Q: What does r2SCAN+rVV10 give for C₁₄H₁₄Zr (#9)?
A: The average net Bader charge per Zr atom is 1.98 e, the average net Bader charge per C atom is -0.21 e and the average net Bader charge per H atom is 0.07 e.

Task: estimate the r2SCAN+rVV10 result for C6H5BKN3 (P-1).
Answer: average net Bader charge per K atom 0.89 e, average net Bader charge per B atom 2.04 e, average net Bader charge per C atom 0.18 e, average net Bader charge per N atom -1.39 e and average net Bader charge per H atom 0.03 e